DFT results

According to PBEsol on rescaled r²SCAN geometries, a freestanding 1.8 nm thick membrane with (100) surface orientation, made of hafnium nitride (Fm3̄m, cubic) (number of atomic layers N = 8) has a N(E_F) of 0.280 states/(eV atom).
At the PBEsol level, random substitution of silicon by indium in cobalt disilicide (Fm3̄m, cubic) (defect-to-lattice-site ratio 12.1:100, corresponding to 18% of the silicon positions) shows a N(E_F) of 0.41 states/(eV atom).
According to RPBE on rescaled r²SCAN geometries, a freestanding 3.01 nm thick membrane with (112̄0) surface orientation, made of osmium (P6₃/mmc, hexagonal) (number of atomic layers N = 22) (remark: functionals differ widely on its moments) has a N(E_F) of 0.840 states/(eV atom).
According to RPBE on rescaled r²SCAN geometries, a freestanding 1.17 nm thick membrane with (010) surface orientation, made of nickel monosilicide (Pnma, orthorhombic) (7 atomic layers thick, top surface covered by an ordered chlorine overlayer at 3.5 atoms nm⁻²) has a DOS at E_F per conductor atom of 0.330 states/(eV atom).
According to r²SCAN on PBEsol geometries, random substitution of aluminum by magnesium in aluminum (Fm3̄m, cubic) (defect-to-lattice-site ratio 25.0:100) has a N(E_F) of 0.38 states/(eV atom).
At the r²SCAN on PBEsol geometries level, random substitution of rhodium by zinc in rhodium (Fm3̄m, cubic) (defect-to-lattice-site ratio 12.0:100) shows a N(E_F) of 1.1 states/(eV atom).
At the PBEsol level, random substitution of titanium by molybdenum in titanium disilicide (Fddd, orthorhombic) (defect-to-lattice-site ratio 2.9:100, corresponding to 9% of the titanium positions) shows a N(E_F) of 0.30 states/(eV atom).
According to LDA on PBEsol geometries, Ta₄₈Si₁₂C₄₀ (amorphous) (rapidly cooled from the liquid state) (remark: some light atoms bonded to each other; a learned potential made the glass) has a DOS at the Fermi level of 0.35 states/(eV atom).
According to LDA on PBEsol geometries, random substitution of copper by germanium in copper (Fm3̄m, cubic) (defect-to-lattice-site ratio 12.0:100) has a N(E_F) of 0.30 states/(eV atom).
According to r²SCAN, a freestanding 0.7 nm thick membrane with (100) surface orientation, made of Ru₂Si (Pnma, orthorhombic) (16-atomic-layer slab, Ru-terminated on both sides, unrelaxed spacing of 0.18 Å to the subsurface Si layer) (remark: magnetic here, unlike the bulk, perhaps spuriously; functionals differ widely on its moments) has a N(E_F) of 0.886 states/(eV atom).
At the LDA on PBEsol geometries level, Al₃V (amorphous) (melt-quenched, ferromagnetic initial moments) (remark: a learned potential made the glass) shows a DOS at the Fermi level of 0.59 states/(eV atom) and a ΔE relative to the I4/mmm crystal of 0.240 eV/atom.
According to PBEsol on rescaled r²SCAN geometries, a free-standing 0.76 nm thick (10-10) film of Ni2Al3 (P-3m1) (7 atomic layers, both faces Al-terminated) has a N(E_F) of 0.265 states/(eV atom).
At the LDA on PBEsol geometries level, randomly placed W atoms on Al sites in CuAl2 (I4/mcm) (6.2 per 100 lattice sites, or 9% of the Al sites) shows a N(E_F) of 0.37 states/(eV atom).
At the PBEsol on rescaled r²SCAN geometries level, a freestanding 1.11 nm thick membrane with (001) surface orientation, made of Al₃Hf (I4/mmm, tetragonal) (D022-ordered, 5-monolayer slab, Al termination at both surfaces) shows a N(E_F) of 0.361 states/(eV atom).
At the r²SCAN on PBEsol geometries level, antisite disorder in RuAl (Pm-3m) (long-range order parameter 0.91, where 1 is ordered and 0 random, begun with parallel moments) (remark: this functional tends to overestimate metals' moments) shows a N(E_F) of 0.65 states/(eV atom) and an energy per atom relative to the perfect crystal of 0.046 eV/atom.
At the r²SCAN level, a freestanding NW (wire axis ∥ [100], D = 1.03 nm) of zirconium nitride (Fm3̄m, cubic) (32 atoms per unit cell, composition Zr₁₆N₁₆) shows a N(E_F) of 0.511 states/(eV atom).
According to LDA on PBEsol geometries, random substitution of silicon by cobalt in cobalt monosilicide (P2₁3, cubic) (defect site fraction 3.1/100 overall, 6% on Si sites, spin-polarized with FM initial guess) has a N(E_F) of 0.57 states/(eV atom).
At the PBEsol level, antisite disorder in Ni3Al (Pm-3m) (long-range order parameter 0.74, where 1 is ordered and 0 random, begun with parallel moments) (remark: any ferromagnetism of this host is weak, and may not be real) shows a N(E_F) of 0.98 states/(eV atom) and an energy per atom relative to the perfect crystal of 0.054 eV/atom.
According to LDA on PBEsol geometries, antisite disorder in MoSi2 (I4/mmm) (long-range order parameter 0.90, where 1 is ordered and 0 random, begun with parallel moments) (remark: relaxed without spin) has a N(E_F) of 0.25 states/(eV atom) and an energy per atom relative to the perfect crystal of 0.157 eV/atom.